{"compound": "BaCa₆Mg", "space_group": "R3̄m", "method": "DFT (r2SCAN)", "mean atoms-in-molecules (AIM) basin volume for Ba [Å^3]": 42.0, "mean atoms-in-molecules (AIM) basin volume for Ca [Å^3]": 37.3, "mean atoms-in-molecules (AIM) basin volume for Mg [Å^3]": 73.4}